Calculations on gaseous [InH2(OMe)]2 with PBE0-D3(BJ) yield an In-H bond distance, center to ligand of 1.714 angstrom, an In-O bond distance, center to ligand of 2.158 angstrom, an intrinsic atomic orbital partial charge on the central indium of 0.81 e, a Bader charge of the central In atom of 1.39 e and a central atom–central atom distance of 3.334 angstrom.

Calculations on gaseous InHMe2 (name: hydridodimethylindium) with ωB97X-D3(BJ) yield a distance from the indium centre to a ligand hydrogen atom of 1.731 angstrom, a distance from the indium centre to a ligand carbon atom of 2.151 angstrom, a bond angle ∠(C–In–C) of 120 °, a min ∠C-In-H of 119 ° and a maximum bond angle θ(C-In-H) of 121 °.

Calculations on gaseous InH2(tBu)⁺ (doublet, cation of: (tert-butyl)dihydridoindium) with ωB97X-D3(BJ) yield a distance from the indium centre to a ligand hydrogen atom of 1.676 angstrom, a distance from the indium centre to a ligand carbon atom of 2.456 angstrom, a C–In–H angle of 101 ° and a bond angle ∠(H–In–H) of 157 °.

Calculations on gaseous InH(NMe2)2⁺ (doublet, cation of: bis(dimethylamido)hydridoindium) with ωB97X-D3(BJ) yield a distance from the indium centre to a ligand hydrogen atom of 1.669 angstrom, a shortest In–N bond length (central atom to ligand) of 1.952 angstrom, a center-to-ligand d_max(In–N) of 2.236 angstrom, a min ∠H-In-N of 106 °, a maximum bond angle θ(H-In-N) of 150 ° and a bond angle ∠(N–In–N) of 104 °.

With ωB97X-D3(BJ), we obtain for gaseous InH2Ph⁺ (doublet, cation of: dihydrido(phenyl)indium) a distance from the indium centre to a ligand hydrogen atom of 1.681 angstrom, a distance from the indium centre to a ligand carbon atom of 2.345 angstrom, a C–In–H angle of 104 ° and a bond angle ∠(H–In–H) of 151 °.

With ωB97X-D3(BJ), we obtain for the vapor-phase conversion of InF3 and Si2H6 into InHF2 and SiH3SiH2F by exchange of ligands an In–H internuclear separation for the new bond in the first-listed product of 1.68 angstrom, an In–H Mayer bond order in the first product (new bond) of 0.96, a partial atomic charge (Hirshfeld) on In in product 1 of 0.80 e, a new Si–F bond length in the second product of 1.61 angstrom, a Mayer bond order between the newly bonded Si and F atoms in the second product of 1.06 and a Hirshfeld atomic charge of silicon at the reaction centre in the second product of 0.33 e.

With PBE0-D3(BJ), we obtain for gaseous [InH2(SH)]2 an In-H bond distance, center to ligand of 1.710 angstrom, an In-S bond distance, center to ligand of 2.602 angstrom, an intrinsic atomic orbital partial charge on the central indium of 0.52 e, a Bader charge of the central In atom of 1.17 e and a central atom–central atom distance of 3.588 angstrom.